Simulation summary

hydroxylated alpha-phase Al<sub>2</sub>O<sub>3</sub> (0001) with 15.3 × 10¹⁴ bridging OH groups per cm², C atom (in C2H7NSi; bonded to 3 H and N; one of 2 alike) of the adsorbed product of the step O-H* + O-SiH(NMe2)2* → (O)2SiH(NMe2)* + HNMe2 (earlier: SiH(NMe2)3 binds at O-H and loses NMe2 as HNMe2), adsorbate coverage of 0.73 per nm² / r2SCAN+rVV10 (remark: the product may have lower forms) / length of the shortest carbon–hydrogen bond: 1.09 Å / longest C–H bond length: 1.10 Å / carbon–nitrogen bond length: 1.46 Å / vertical distance above the highest heavy atom of the adsorbate-free surface: 2.9 Å
an antiparallel bilayer of Bi2Te3 sliding from AbCaB CbAcB to AbCaB AcBaC stacking, sites lettered from the bottom, anions in capitals / LDA (remark: the same calculation in r2SCAN+rVV10 missed its lab check) / width of a shear domain wall in the Frenkel–Kontorova model: 2.74 nm
amorphous In-Ga oxide (In:Ga = 3:1), O atom (bonded to 3 In at 2.05 to 2.22 Å), defect-free, quenched sample 8 / r²SCAN (remark: such values missed their lab check; a learned potential made the glass) / NQCC C_Q for ¹⁷O: 4.97 MHz / quadrupole asymmetry parameter η: 0.70
gas-phase protolysis Cu(P(CH3)3)Cp + HCl → Cu(P(CH3)3)Cl + CpH / ωB97X-D3(BJ) / R_Cu–C (reacting bond in reactant 1): 2.22 Å / Mayer bond order of the reacting Cu-C bond in the first reactant: 1.34 / Hirshfeld charge of Cu in the first reactant: 0.28 e / H–Cl interatomic distance for the bond undergoing reaction in the second reactant: 1.28 Å / MBO of the reacting H–Cl bond in reactant 2: 0.99
reactant adduct in the vapor-phase ligand-exchange step ReCl<sub>5</sub> + SiH(CH<sub>3</sub>)<sub>3</sub> → ReHCl<sub>4</sub> + SiCl(CH<sub>3</sub>)<sub>3</sub>, on the triplet surface / ωB97X-D3(BJ) (ωB97X-V for some structures) / molar entropy at 298 K and 1 bar referenced to the isolated reactants: -146.2 J/(mol K)
Ir [Fm-3m, #225], Ru_Ir–O_Ir pair (with O off-center), separated by 1.97 Å, their lattice sites by 2.72 Å, 2 host atoms adjacent to both, 2 Ir around O, 108-site supercell / PBEsol on rescaled r2SCAN geometries (remark: the same calculation in r2SCAN missed its lab check on indium's pairs in Cu and Ag; may include binding to the vacancy beside O) / pair binding energy (positive when binding is favorable): 0.238 eV
cation–anion codoped Pca2₁ Hf<sub>0.5</sub>Zr<sub>0.5</sub>O<sub>2</sub> (Sc on 6.25% of cation sites, H on 3.12% of anion sites), unstressed, one Hf<sub>15</sub>Zr<sub>15</sub>Sc<sub>2</sub>O<sub>62</sub>H<sub>2</sub> SQS, +P to −P along the lowest unconstrained path located, 32 f.u. switched / r²SCAN (remark: not checked against measurements) / barrier height for polarization switching: 53.2 meV per formula unit
low-density a-InGaZnO<sub>4</sub> model with ρ = 5.24 g·cm⁻³, Ga atom (neighbours O at 1.82, 1.83 and 1.85 Å; H at 1.59 Å; nearest metal Zn at 2.86 Å; 1.59 Å from the defect) at an O vacancy with one H 2.5 Å away (charge -1; as H on metal; the missing O was bonded to 1 In and 2 Zn; the metals nearest to the vacant site are Zn at 1.2 Å, In at 1.9 Å, Zn at 2.8 Å, Ga at 3.1 Å and Ga at 3.4 Å) / r²SCAN (remark: not checked against measurements; a learned potential made the glass; metals trap two of the electrons, and in HSE06 such forms are almost never as stable as charge +1; without the cell's charged background, about 0.2 eV higher per unit of positive charge; with the core hole its sign may differ) / initial-state ΔBE(Ga 1s) vs. the Ga mean in the defect-free film: -0.06 eV / initial-state gallium 1s core-electron binding energy minus that of the same atom without the defect: -0.22 eV